DFT results

In solute atom at the [001] symmetric tilt Σ5 (310) grain boundary in face-centred cubic Cu, one solute atom per 0.81 nm² by r2SCAN (remark: this method missed its lab check) => lowest segregation energy, referenced to a substitutional site in bulk Cu (negative values favour segregation) -1.05 eV